crystal  system  theory  remark  minimum Si–Ni bond length [Å]  Si-Ni bond length (max) [Å]  d(Si–Si) [Å]  Si(surface)-C(adsorbate) bond distance [Å]
NiSi(010) (clean surface, Pnma indexing, b = shortest axis)  surface Si atom (bonded to 4 Ni and Si, and to C of the adsorbate; 0.1 Å above the adsorbate-free surface's top heavy atom; one of 2 alike) beside intact adsorbed pyridine, 0.89 nm⁻² coverage  r2SCAN+rVV10  the thin slab distorts; the surface is metastable, as it has a lower form  2.33  2.51  2.44  2.04